With RPA@PBEsol//r2SCAN+rVV10, we obtain for AlMe3 adsorbed on hydroxylated monoclinic HfO2(001), with 7.6 bridging OH per nm² (undissociated, 0.95 molecules/nm²) (remark: not checked against measurements; counts from the monomer, though the vapour can be largely dimers) an adsorption energy (negative if bound) of -1.49 eV.
Calculations on the first saddle point along the reaction coordinate for Si–N cleavage by OH⁻ in water (SiCN modeled as a Si(CH3)3-NHSiH3 cluster) (3 further explicit waters, etchant at 1 mol/L, associative path; at this point: Si-O forms) with ωB97M-V/SMD//B3LYP-D4 yield a Si-N Wiberg bond order (bond to the leaving group) of 0.59, an intrinsic atomic orbital charge on the central Si of 1.46 e, an intrinsic atomic orbital charge on the leaving N of -1.15 e and a Si-O Wiberg bond order (forming bond) of 0.25.
With LAK on r2SCAN geometries, we obtain for an In atom (bonded to 5 O; 2.56 Å from the defect) at an O vacancy holding one H (charge -1; as H on metal; the missing O was bonded to 2 In and 1 Ga; nearest metals Ga at 2.1 Å, Ga at 2.3 Å, In at 2.6 Å, In at 2.8 Å and In at 3.5 Å) in amorphous InGaZnO4 (remark: such values missed their lab check, which had only other elements; a learned potential made the glass; it may ionize in a larger cell; metals trap two of the electrons, and in HSE06 such forms are almost never as stable as charge +1) a quadrupole coupling C_Q of ¹¹⁵In of -244 MHz.
Calculations on a free-standing (100) film of 6 cation layers cut from antipolar orthorhombic (Pbca) Hf0.5Zr0.5O2 (indexed on a 10.0 × 5.2 × 5.1 Å cell, Hf and Zr in alternate planes, with 1 × (O replaced by NH) on each face per 27 Å² cell) with r2SCAN+rVV10 (remark: not checked against measurements; sensitive to the arrangement of H) yield a magnitude of the difference between its faces' vacuum levels of 0.00 eV and a change in ionisation energy from the bare film (from the bulk band edge, mean of both faces) of -0.84 eV.